Calculations on HCl adsorbed on Si0.5Ge0.5(100)-(2×1), with one Cl on each dimer atom (coverage 0.82 per nm², intact) with RPA+rSE@PBEsol//r²SCAN+rVV10 (remark: not checked against measurements; one random arrangement of the alloy) yield an adsorption energy (negative if bound) of -0.16 eV.
With RPBE-D3//r²SCAN+rVV10, we obtain for tBuNH2 adsorbed on Si(100)-(2×1), with one Cl on each dimer atom (coverage 0.85 per nm², intact) (remark: not checked against measurements; at best metastable, as a reacted form is lower in r2SCAN+rVV10) an adsorption energy (negative if bound) of -0.27 eV.
Calculations on benzene adsorbed on bare TiN(100) (non-dissociative adsorption, θ = 0.86 nm⁻²) with r²SCAN+rVV10 (remark: this method missed its lab check) yield an adsorption energy (negative if bound) of -0.78 eV.
Calculations on SiF2* on Si-terminated IrSi(011) (setting with b < a < c) with r²SCAN+rVV10//rev-vdW-DF2 (remark: the same calculation in rev-vdW-DF2 missed its lab check) yield an adsorption energy (negative if bound) of -3.43 eV and a formation energy (against HF(g), SiH4(g) and H2(g)) of -4.29 eV.
With rev-vdW-DF2, we obtain for CH3 adsorbed on Ir(111) already carrying 13.6 F adatoms per square nanometre (slab cell with a surface area of 1.03 nm²) (remark: this method missed its lab check on clean surfaces) an adsorption energy (negative if bound) of -2.49 eV and a change in adsorption energy from the clean surface (positive if weaker) of -0.27 eV.
Calculations on AlH3(NMe3) adsorbed on α-cristobalite SiO2(101) with 4.9 single silanols per nm² (non-dissociative adsorption, θ = 0.61 nm⁻²) with RPBE-D3//r²SCAN+rVV10 (remark: the same calculation in r2SCAN+rVV10 missed its lab check) yield an adsorption energy (negative if bound) of -0.79 eV.
With r²SCAN+rVV10, we obtain for NO on unpassivated InP(110) (non-dissociative adsorption, θ = 0.68 nm⁻²) (remark: this method missed its lab check; a bond of the surface opens) an adsorption energy (negative if bound) of -0.51 eV.
Calculations on Pt(MeCp)Me3 adsorbed on β-Si3N4(0001) with 6.0 OH and 6.0 NH per nm² (non-dissociative adsorption, θ = 0.67 nm⁻²) with rev-vdW-DF2//r²SCAN+rVV10 (remark: not checked against measurements; the surface is metastable, as it has a lower form) yield an adsorption energy (negative if bound) of -0.55 eV.
With RPBE//rev-vdW-DF2, we obtain for CH3CH(CH3)CH3/CoAl(110) with mixed Al/Co termination (remark: the same calculation in rev-vdW-DF2 missed its lab check) an adsorption energy (negative if bound) of 0.26 eV and a formation energy (against CH4(g) and H2(g)) of 2.62 eV.
Calculations on Si2H6 adsorbed on Mo(110) already carrying 5.3 Br adatoms per square nanometre (slab cell with a surface area of 1.12 nm²) with RPBE//rev-vdW-DF2 (remark: the same calculation in rev-vdW-DF2 missed its lab check on clean surfaces; an adsorbed state may be short-lived; only a state on top of the layer, and a chemisorbed one may have been missed; it may split as it lands) yield an adsorption energy (negative if bound) of 0.21 eV.
With r²SCAN+rVV10, we obtain for hexafluoroacetylacetone (enol) adsorbed on Ge(100)-(2×1), with one Cl on each dimer atom (non-dissociative adsorption, θ = 0.78 nm⁻²) (remark: not checked against measurements) an adsorption energy (negative if bound) of -0.42 eV.
With optB88-vdW//rev-vdW-DF2, we obtain for C2H4 adsorbed on Si-terminated ZrSi2(021) (axes c < a < b) (remark: the same calculation in rev-vdW-DF2 missed its lab check) an adsorption energy (negative if bound) of -1.18 eV and a formation energy (against CH4(g) and H2(g)) of 1.14 eV.
Calculations on CH2 adsorbed on bare Co(0001) (coverage 1.19 per nm², intact) with r²SCAN+rVV10 in VASP (remark: this method missed its lab check) yield an adsorption energy (negative if bound) of -3.97 eV.
With r²SCAN+rVV10, we obtain for SiMe3(NMe2) adsorbed on bare MgO(100) (non-dissociative adsorption, θ = 0.71 nm⁻²) (remark: not checked against measurements) an adsorption energy (negative if bound) of -0.87 eV.
With rev-vdW-DF2, we obtain for AlH3(NMe3) adsorbed on bare Cu(111) (non-dissociative adsorption, θ = 1.14 nm⁻²) (remark: the same calculation in r2SCAN+rVV10 missed its lab check; at best metastable, as a reacted form is lower in r2SCAN+rVV10) an adsorption energy (negative if bound) of -1.54 eV.
With r²SCAN+rVV10//rev-vdW-DF2, we obtain for RhI3/RhAl(110) with mixed Al/Rh termination (remark: the same calculation in rev-vdW-DF2 missed its lab check; some starts fell apart, so it may be short-lived) an adsorption energy (negative if bound) of -6.74 eV and a formation energy (against Rh(s), HI(g) and H2(g)) of -5.61 eV.